Calculated properties

* Pd6TiGe3Si3 in P-6m2, no. 187: r²SCAN (remark: doubtful: it includes the strain energy of another functional's geometry) heat of formation -0.3 eV per atom
* Au2AgIn2 in P3m1: PBE+D3(BJ) heat of formation 0.0 eV per atom
* V2SrNaO6 in P4/mmm, no. 123: PBE+U heat of formation -2.6 eV per atom
* ordered Cd0.625Hg0.375Te in Pm, no. 6, Pm site ordering, fraction of unlike pairs = 54%: vdW-DF-cx (remark: doubtful: it includes the strain energy of another functional's geometry) heat of formation -0.2 eV per atom
* VMoN2 in Pmm2, no. 25: WC (remark: doubtful: it includes the strain energy of another functional's geometry) heat of formation -1.0 eV per atom
* Pb2SeTe in Pmc21: LDA (remark: doubtful: it includes the strain energy of another functional's geometry) heat of formation -0.4 eV per atom
* ordered Ga0.875Al0.125Sb0.375As0.625 in Cm, no. 8: MACE-MPA-0 (machine-learned potential) heat of formation -0.3 eV per atom
* Sn3SSe2 in Immm: GGA-PBEsol heat of formation -0.4 eV per atom
* ZnSnSi2O7 in C2: GGA-PBE heat of formation -2.1 eV per atom
* ZrTi2Nb2N5 in R3m: PET-OMat-S (machine-learned potential) heat of formation -1.4 eV per atom
* ordered W0.5Mo0.5S1.5Te0.5 in P21/m, no. 11: r2SCAN+rVV10 heat of formation -0.8 eV per atom
* α-PbO2-type tin dioxide in Pbcn, no. 60: SCAN (remark: doubtful: it includes the strain energy of another functional's geometry) heat of formation -1.9 eV per atom [observed: SnO2 (rutile, P42/mnm): formation enthalpy -138.8 kcal/mol, or -2.006 eV/atom]